Calculations on Co2GaMn4Si [P-4m2] with PET-OMat-S (machine-learned potential) yield a bulk modulus of 185 GPa.
With SevenNet-l3i5 (machine-learned potential), we obtain for BiO5Sr2Tl [Immm] a volume of 17.8 Å³ per atom.
Calculations on Ge4Si7Sn [P3m1] (+3% biaxial strain in the (0001) plane, other dimensions held) with HSE06 yield a calculated band gap of 0.44 eV.
With HSE06, we obtain for SrCaPb2Se4 [Imma] a formation energy of -1.40 eV per atom.